Simulation summary

[r2SCAN meta-GGA] rhombohedral Cu3TaS3Te in R3m: calculated largest energy gap near the Fermi level = 1.761 eV, calculated E_LUMO − E_HOMO = 1.761 eV
[r2SCAN meta-GGA] monoclinic Sc3Sb2Te in C2/c: average nearest-neighbor distance around Sb (CN = 6) = 2.926 Å
[rMS-RPBEl] tetragonal YPd5Sn in P4/mmm, scandium-for-yttrium substitution (Sc_Y), 25% Sc substitution: DOS within ~0.4 eV of E_F = 0.253 states/eV per atom
[DFT-LDA] tetragonal Mo2CrWMn2Al2 in P-4m2: DOS within ~0.4 eV of E_F = 1.037 states/eV per atom, degree of spin polarisation around E_F = -7.98 %, highest spin moment of any atom = 1.218 μ_B
[r2SCAN meta-GGA] rhombohedral Fe4Se3S3 in R32: calculated E_g = 0.00 eV
[DFT-LDA] rhombohedral Ga7AlP8 in R3m: calculated largest energy gap near the Fermi level = 1.534 eV, calculated E_LUMO − E_HOMO = 1.534 eV
[r2SCAN-L] tetragonal MgZr4Cu in P4/mmm, neutral zirconium-on-copper antisite defect (Zr_Cu), calculated in a cell of 24 atoms: DOS within ~0.4 eV of E_F = 1.028 states/eV per atom
[HSE06 hybrid DFT] monoclinic MgY2HfO6 in P2_1/c, neutral vacancy on the magnesium sublattice (V_Mg), 40-atom simulation cell, with respect to the elemental phases (remark: doubtful: it includes the strain energy of another functional's geometry): defect formation energy = 10.68 eV
[DFT-LDA] orthorhombic dicadmium stannate in Pbam, zirconium-for-cadmium substitution (Zr_Cd), 1 in every 8 substituted (remark: doubtful: it includes the strain energy of another functional's geometry): substitutional energy = -4.30 eV
[r2SCAN+rVV10] orthorhombic HfVSn2O8 in Immm: atomic volume = 11.6 Å^3/atom
[r2SCAN meta-GGA] CaCuPtGe2 in I-4m2: a = 4.210 Å, c = 10.22 Å
[DFT (PBEsol)] hexagonal Sc2TiZn6 in P6/mmm: K_0 = 96 GPa